compound & space group & functional & remark & energy relative to the composition-weighted average of TaVO5 and NbVO5 in their Pmc21 forms [meV atom⁻¹] \\
\hline
ordered Ta0.5Nb0.5VO5 & Pm, no. 6 & PBE0 & doubtful: it includes the strain energy of another functional's geometry & 0.060 \\